Q: What does r2SCAN on r2SCAN+rVV10 geometries give for a surface Cu atom (bonded to 11 Cu, and to Al of the adsorbate; 2.0 Å below the adsorbate-free surface's top heavy atom; one of 3 alike) beside the adsorbed product of the step AlMe* → Al* + Me* (earlier: AlMe3 monomer dissociates at its bond to Me, then the fragment gives Me to the face) on clean Cu(111) surface (coverage 1.14 per nm²) (remark: the product may have lower forms)?
A: The Bader charge of Cu (ground state) is -0.07 e and the Bader charge of Cu (with the core hole, counting its charge) is 0.47 e.

Task: estimate the r2SCAN on r2SCAN+rVV10 geometries result for a surface Cu atom (bonded to 2 H and O, and to C of the adsorbate; 0.6 Å below the adsorbate-free surface's top heavy atom) beside reacted ZnEt2 (split into C2H5Zn (on Cu and O) and C2H5O (with O from the slab, with no bond to the surface)) on clean Cu2O(111) slab (coverage 0.81 per nm²) (remark: another termination may be more stable; the surface is metastable, as it has a lower form; includes a rearrangement of the slab; other products may be lower).
Answer: Bader charge of Cu (ground state) 0.52 e and Bader charge of Cu (with the core hole, counting its charge) 1.05 e